Simulation summary

According to DFT-r2SCAN, Y$_2$Pt$_3$Cu(10-17) surface (R-3m) has an E$_{vac}$ − E$_F$ of 3.48 eV.
At the r2SCAN+U level, Mg2CoV2O8 (Cmce) shows a modulus of rigidity of 67 GPa and a modulus of elasticity in tension of 171 GPa.
According to DFT-r2SCAN, ThGeSe(001) surface (I4/mmm) has an E$_{surf}$ of 0.41 J/m².
According to DFT-r2SCAN, the (110) PrNiSn2 surface (Cmcm) (without spin polarization) has an E$_{surf}$ of 0.94 J/m².